A C atom (in CH3O; bonded to 3 H and O) of the adsorbed product of the step OH* + MeOH → OMe* + H2O on bixbyite-phase In2O3(111) after hydroxylation, with 3.4 OH/nm² in bridging positions (adsorbed at a surface density of 0.56 × 10¹⁴ per cm²) was studied in r2SCAN on r2SCAN+rVV10 geometries (remark: the product may have lower forms), where its ground-state Bader charge of C equals 0.55 e, its Q_Bader of C (final state, incl. core-hole charge) equals -0.57 e and its ΔN_Bader of the adsorbate (core-hole state minus ground state, overestimates charge transfer) equals 0.19.
A C atom (in C2H6N; bonded to 3 H and N; one of 2 alike) of the adsorbed product of the step SiMe3* → SiMe2* + Me* (earlier: SiMe3(NMe2) dissociates at its bond to NMe2) on bare Rh(111) (coverage 1.01 per nm²) was studied in r2SCAN on r2SCAN+rVV10 geometries (remark: the product may have lower forms), where its ground-state Bader charge of C equals 0.32 e, its Q_Bader of C (final state, incl. core-hole charge) equals -0.77 e and its ΔN_Bader of the adsorbate (core-hole state minus ground state, overestimates charge transfer) equals 0.63.
Within r2SCAN, an excess carbon atom in a-Ti35Al15N50 (in one cell, at the highest saddle of the easiest endless path, with nearby atoms N 1.90, Ti 1.94, Ti 2.15, Ti 2.19 Å away) (remark: a learned potential made the glass) is found to have a net Bader charge of the carbon atom of -1.25 e, an est. partial vol. of C of 3.9 Å3, a change in supercell magnetic moment upon C insertion of 0.79 μ_B and a maximum atomic displacement in the host (occurring for Ti) of 0.21 Å.
A C atom (bonded to 3 H and Si; one of 3 alike) of intact adsorbed SiMe3(NMe2) on clean In0.5Ga0.5As(110) slab (adsorbed at a surface density of 0.69 × 10¹⁴ per cm²) was studied in r2SCAN on r2SCAN+rVV10 geometries (remark: the alloy is an ordered stand-in), where its ground-state Bader charge of C equals -0.80 e, its Q_Bader of C (final state, incl. core-hole charge) equals -1.41 e, its ΔN_Bader of the adsorbate (core-hole state minus ground state, overestimates charge transfer) equals 0.13 and its spread of initial-state C 1s binding-energy shifts over like sites (maximum minus minimum) equals 0.16 eV.
A C atom (in C6H15O3Si; bonded to 3 H and C; one of 3 alike) of reacted Si(OEt)4 (split into C6H15O3Si (on Hf and O) and C2H5O (on Hf)) on fluorinated monoclinic HfO2(001) surface with 7.6 bridging F atoms per nm² (adsorbed at a surface density of 0.95 × 10¹⁴ per cm²) was studied in r2SCAN on r2SCAN+rVV10 geometries (remark: one of several forms of this termination; the surface is metastable, as it has a lower form; other products may be lower), where its ground-state Bader charge of C equals -0.01 e, its Q_Bader of C (final state, incl. core-hole charge) equals -1.12 e, its ΔN_Bader of the adsorbate (core-hole state minus ground state, overestimates charge transfer) equals 0.11 and its spread of initial-state C 1s binding-energy shifts over like sites (maximum minus minimum) equals 0.33 eV.
A C atom (in C7H6O; bonded to H and 2 C; one of 5 alike) of reacted benzaldehyde (turned into C8H9O (with CH3 from the slab, on Si)) on a-SiO2 carrying 2.1 trimethylsilyloxy groups and 2.1 OH per square nanometre (adsorbed at a surface density of 0.69 × 10¹⁴ per cm²) was studied in r2SCAN on r2SCAN+rVV10 geometries (remark: one small patch, and a learned potential made the glass; the surface is metastable, as it has a lower form; other products may be lower), where its ground-state Bader charge of C equals 0.04 e, its Q_Bader of C (final state, incl. core-hole charge) equals -1.25 e, its ΔN_Bader of the adsorbate (core-hole state minus ground state, overestimates charge transfer) equals 0.14 and its spread of initial-state C 1s binding-energy shifts over like sites (maximum minus minimum) equals 0.17 eV.
Within r2SCAN on r2SCAN+rVV10 geometries, a C atom (in C4O4W; bonded to O and W; one of 4 alike) of the adsorbed product of the step W(CO)5* → W(CO)4* + CO* (earlier: W(CO)6 dissociates at its bond to CO) on adsorbate-free Al (111) facet (adsorbed at a surface density of 0.91 × 10¹⁴ per cm²) (remark: the product may have lower forms) is found to have a ground-state Bader charge of C of 0.80 e, a Q_Bader of C (final state, incl. core-hole charge) of 0.14 e, a ΔN_Bader of the adsorbate (core-hole state minus ground state, overestimates charge transfer) of 1.00 and a spread of initial-state C 1s binding-energy shifts over like sites (maximum minus minimum) of 0.23 eV.
A C atom (bonded to O and 2 C, and to N of the surface) of intact adsorbed hexafluoroacetylacetone (enol) on bare AlN(10-10) (coverage 1.08 per nm²) was studied in r2SCAN on r2SCAN+rVV10 geometries (remark: at best metastable, as a reacted form is lower), where its ground-state Bader charge of C equals 0.94 e, its Q_Bader of C (final state, incl. core-hole charge) equals -0.17 e and its ΔN_Bader of the adsorbate (core-hole state minus ground state, overestimates charge transfer) equals 0.60.
Boron substituting for silicon neighboring a carbon antisite on the silicon site in 4H-SiC in #186 (4H polytype, charge +1, on the Si site with 4 C at 1.88 to 1.89 Å, atom: C with 4 C at 1.50 to 1.86 Å, part of the defect) was studied in r2SCAN, where its ground-state Bader charge of C equals 0.05 e.
A C atom (bonded to H, O and 2 C) of intact adsorbed iPrOH on F-covered anatase TiO2(101) surface with 5.2 nm⁻² terminal and 5.2 nm⁻² bridging F (adsorbed at a surface density of 0.86 × 10¹⁴ per cm²) was studied in r2SCAN on r2SCAN+rVV10 geometries, where its ground-state Bader charge of C equals 0.39 e, its Q_Bader of C (final state, incl. core-hole charge) equals -0.60 e and its ΔN_Bader of the adsorbate (core-hole state minus ground state, overestimates charge transfer) equals 0.14.
A C atom (in C4H12GaN2; bonded to 3 H and N; C-N 1.44 Å; one of 2 alike) of the adsorbed product of the step O-H* + Ga(NMe2)3 → O-Ga(NMe2)2* + HNMe2 on hydroxylated wurtzite ZnO(0001) (5.6 bridging OH/nm²) (adsorbed at a surface density of 0.92 × 10¹⁴ per cm²) was studied in r2SCAN on r2SCAN+rVV10 geometries (remark: the slab has an unscreened polarization field; the product may have lower forms), where its ground-state Bader charge of C equals 0.38 e, its Q_Bader of C (final state, incl. core-hole charge) equals -0.73 e, its ΔN_Bader of the adsorbate (core-hole state minus ground state, overestimates charge transfer) equals 0.15 and its spread of initial-state C 1s binding-energy shifts over like sites (maximum minus minimum) equals 0.24 eV.
A C atom (bonded to O and W; one of 3 alike) of intact adsorbed W(CO)6 on clean (0001) surface of β-Si3N4 (adsorbed at a surface density of 0.67 × 10¹⁴ per cm²) was studied in r2SCAN on r2SCAN+rVV10 geometries (remark: the surface is metastable, as it has a lower form), where its ground-state Bader charge of C equals 0.83 e, its Q_Bader of C (final state, incl. core-hole charge) equals 0.25 e and its ΔN_Bader of the adsorbate (core-hole state minus ground state, overestimates charge transfer) equals 0.36.